{"formula": "trigonal Se", "sg": "P3121", "xc": "DFT (LDA)", "remark": "doubtful: it relaxed to a cell whose proportions differ from the given one's by over 8%", "calculated band gap [eV]": 0.2, "observed": "band gap 1.79 eV (hexagonal, polycrystal, 298 K, indirect, from fit to absorption edge, photovoltaic absorption edge)"}
{"formula": "In5As2Sb3", "sg": "R3m", "case": "ε_biax = +1.5% in the (11-20) plane, all other strains zero", "xc": "PET-OMAD-S (machine-learned potential)", "ΔE vs. the undeformed cell [meV/atom]": 4.734, "average in-plane normal stress (+ tensile, − compressive) [GPa]": 1.514}
{"formula": "Ba2Ga4Te3Se5", "sg": "Pm", "xc": "DFT-r2SCAN", "directional harmonic mean hole mass ⟨1/m_h*⟩⁻¹ [m_e]": 0.753, "highest zone-center phonon frequency of the computed cell [1/cm]": 270.0, "E_mix (ref. BaGa2Te4 and BaGa2Se4, both Cccm) [meV/atom]": 12.55}
{"formula": "Ti2LiSb3", "sg": "P-4m2", "case": "with the lattice vectors of Ti2ZnSb3", "xc": "LDA (VWN)", "calculated band gap [eV]": 0.0}
{"formula": "GeVTe3", "sg": "R-3", "xc": "DFT (LDA)", "remark": "doubtful: it includes the strain energy of another functional's geometry", "enthalpy of formation [eV per atom]": -0.1}
{"formula": "Pt2Rh", "sg": "P-3m1", "xc": "DFT (LDA)", "DOS within ~0.2 eV of E_F [states/eV per atom]": 1.769, "⟨v_F⟩ [10⁵ m/s]": 3.802}
{"formula": "MgIr2Al3", "sg": "P4/mmm", "xc": "HSEsol", "DOS within ~0.2 eV of E_F [states/eV per atom]": 0.238}
{"formula": "CuPt", "sg": "Pmma", "xc": "HISS", "atomic volume [Å^3/atom]": 14}